With optB88-vdW, we obtain for a neutral Zn interstitial in Cd2Zn4S3Se3 (space group P3m1) (48-atom cell) a calculated energy gap between occupied and unoccupied states of 0.000 eV.
With GGA-PBEsol, we obtain for Sn substituting for As in H2InAsO5 (space group P-1) (1 in 4) a calculated energy gap between occupied and unoccupied states of 0.763 eV.